Computed values

GGA-PBE gives neutral Ti on the Ba site (Ti_Ba) in tetragonal barium titanate (relative to the pure elements, supercell of 40 atoms) (remark: doubtful: it includes the strain energy of another functional's geometry) an E_form of 2.35 eV.
GGA-PBEsol gives a neutral vacant Ge site (Va_Ge) in lead metagermanate in R-3c, rhombohedral (40 atoms per supercell) an avg. 1NN radial relaxation around the defect (+ outward, − inward) of 0.140 Å and a max. displacement of host atoms of 0.457 Å.
GGA-PBE gives SrPd4Pt in Cmmm, orthorhombic a V/N of 19.0 A^3/atom.
SevenNet-l3i5 (machine-learned potential) gives Sn3Ge3N8 in P-6, hexagonal a formation energy from the elements of 0.12 eV/atom.
PET-OMAD-S (machine-learned potential) gives Zn3SSe2 in P6_3mc, hexagonal a V/N of 21.3 A^3/atom.
GGA-PBE predicts that zinc-blende gallium phosphide (110) in F-43m, cubic (film thickness 3.8 Å) has a calculated lowest direct band-gap energy E_dir of 2.049 eV. Measurements on bulk GaP (F-43m) find a smallest direct gap of 2.74 eV (approximate).
WC gives AgAu2 (010) in Immm, orthorhombic (film thickness 8.2 Å) a N(E) within ~0.2 eV of EF of 0.275 states/eV per atom.
rev-vdW-DF2 gives CuSn3O4 in I4mm, tetragonal a N(E) within ~0.2 eV of EF of 0.292 states/eV per atom, a spin polarization ratio near the Fermi energy of 12.00 % and a largest single-site spin moment (m_max) of 0.221 μ_B.
GGA-PBEsol gives a (110)-oriented film of PdNi (parent-cubic {100} orientation, with a thickness of about 9 Å) a N(E) within ~0.2 eV of EF of 1.648 states/eV per atom, a spin polarization ratio near the Fermi energy of -71.18 % and a largest single-site spin moment (m_max) of 0.889 μ_B.
PET-OMat-S (machine-learned potential) gives nickel arsenide in Cmc2_1, orthorhombic (remark: doubtful) a formation energy from the elements of -0.28 eV/atom. When NiAs (hexagonal, P63/mmc) is measured, the formation enthalpy is -72 kJ/mol (298 K).
r²SCAN gives the (111) surface of Al in Fm-3m (18.7 Å film) a work function Φ of 4.12 eV. In the lab, it shows a work function of 4.25 eV (single crystal, (111) face, clean surface).
GGA-PBE gives Ta2NbCN2 in Amm2 a length of lattice vector a of 2.929 Å, a b lattice parameter of 9.227 Å, a cell parameter along the c axis of 5.225 Å, a ρ of 11.63 g/cm^3, an average nearest-neighbor distance of 2.106 Å and a separation of the closest pair of atoms of 2.058 Å.
GGA-PBE predicts that Mg2HgZn2Te5 (11-20) in R3m, rhombohedral (film thickness 6.8 Å) has a calculated lowest direct band-gap energy E_dir of 1.539 eV.
HSE06@PBE predicts that In2GaN3 (100) in Cmc2_1, orthorhombic (film thickness 5.2 Å) has a calculated lowest direct band-gap energy E_dir of 1.101 eV.
DFT-LDA predicts that In2SiGeO7 in Cm, monoclinic has a formation energy from the elements of -2.30 eV/atom.
GGA-PBEsol predicts that bcc gold (110) (film thickness 9.2 Å) has a work function Φ of 5.26 eV. Experiment gives Au (fcc, Fm-3m) a work function of 5.2 eV (single crystal, (110) face).
GGA-PBEsol gives HfTaC2 in P-4m2 a ρ of 10.91 g/cm^3, an average nearest-neighbor distance of 2.096 Å, a mean bond length at the Hf site for 4-fold coordination of 2.160 Å and a mean bond length at the Ta site for 4-fold coordination of 2.074 Å. Experiment gives Ta0.5Hf0.5C (alloy, rock salt, Fm-3m) a density of 13.6 g/cm³ (X-ray diffraction).
MACE-MPA-0 (machine-learned potential) predicts that Ta substituting for Hf (site 2 of 2) in Hf3ZrO8 in Pmm2 (1 in 6) has an energy of substitution of 2.07 eV.
PBE+D3(BJ) predicts that InGaO3 in Pna2_1, orthorhombic (remark: doubtful: it includes the strain energy of another functional's geometry) has an enthalpy of mixing ΔH_mix from the Pbcn end members In2O3 and Ga2O3 of -2.533 meV/atom.
PET-OMat-S+D3(BJ) (machine-learned potential) gives Cs4HfZrBr12 in R-3m, rhombohedral a formation energy from the elements of -1.98 eV/atom.
mBJ predicts that MgZnSi2O6 in R3 has a calculated largest energy gap near the Fermi level of 6.537 eV and a calculated E_LUMO − E_HOMO of 6.537 eV.
r²SCAN gives MgIr2Si (110) in Fm-3m, cubic (film thickness 4.2 Å) a N(E) within ~0.2 eV of EF of 0.679 states/eV per atom.
GGA-PBE gives Ba3SrS4 in Pm-3m, cubic a calculated band gap of 2.22 eV.
GGA-PBEsol gives BaCaTi2O6 in Amm2, orthorhombic a length of lattice vector a of 7.774 Å, a b lattice parameter of 5.555 Å and a cell parameter along the c axis of 5.609 Å.